r²SCAN+rVV10 run on In4Ga3P6As (R3m), Ge substituting for Ga (site 1 of 3), 1 in 9 (remark: doubtful) finished: substitution energy = 1.52 eV
DFT (PBEsol) run on V5S8 (C2/m), Zr substituting for V (site 1 of 3), 1 in 10 finished: substitution energy = -1.13 eV